{"compound": "chalcopyrite magnesium silicon diphosphide", "system": "carriers: holes, per-atom: 0.1", "method": "GGA-PBEsol", "critical temperature for superconductivity with p-type doping of 0.1 holes per atom [K]": 5.3, "superconducting critical temperature T_c at a hole doping of 0.1 per atom (anisotropic theory) [K]": 6.1, "λ at 0.1 holes/atom": 0.69, "ω_log at 0.1 holes/atom [meV]": 15.7}
{"compound": "triclinic Ge₄HfS₆", "space_group": "P1̄, No. 2", "method": "HSE06, on the structure from r²SCAN+rVV10, of the electrons alone, at long wavelengths", "birefringence at the HSE06 level": 0.434, "refractive index n (HSE06)": 2.965}
{"compound": "rhombohedral BMoO₃", "space_group": "R3̄c, No. 167", "system": "temperature: 300", "method": "HSE", "remark": "without scattering by spins", "largest eigenvalue of the κ_l tensor at 300 K (HSE06 + BTE) [W m-1 K-1]": 37.48, "κ_L,avg (300 K, isotopically pure, BTE, HSE06) [W m-1 K-1]": 38.86, "a-axis lattice thermal conductivity at 300 K (BTE, HSE06) [W m-1 K-1]": 37.48, "BTE-calculated LTC along the b axis at 300 K using HSE06 [W m-1 K-1]": 37.48, "κ_L along c at 300 K (HSE06, phonon BTE) [W m-1 K-1]": 33.35}
{"compound": "tetragonal sodium gold oxide Na₄Au₂O", "space_group": "P4/nmm, No. 129", "system": "(001) facet", "method": "r²SCAN", "vacuum work function [eV]": 2.31}
{"compound": "monoclinic zirconium(II) oxide", "space_group": "C2/m, No. 12", "method": "r²SCAN", "calculated band gap [eV]": 0.00}
{"compound": "tungsten aluminium boride MAB phase", "system": "(111) facet", "method": "r²SCAN", "vacuum work function [eV]": 4.41}
{"compound": "α-moly disilicide", "method": "Boltzmann transport with scattering in proportion to the density of states (r²SCAN's bands fitted to HSE06's, with spin-orbit coupling)", "undoped Seebeck coefficient at 600 K (scattering rate proportional to the DOS) [μV/K]": 9, "Seebeck coefficient α with DOS-proportional scattering at an n-type carrier density of 10²⁰ cm⁻³ and 600 K [μV/K]": 8, "p-type Seebeck coefficient S (10²⁰ cm⁻³, 600 K, DOS-proportional scattering) [μV/K]": 9}
{"compound": "LiAlCr4O8", "space_group": "F-43m", "system": "(210) surface", "method": "r²SCAN+U", "remark": "may be polar", "surface energy per unit area [J/m^2]": 1.75}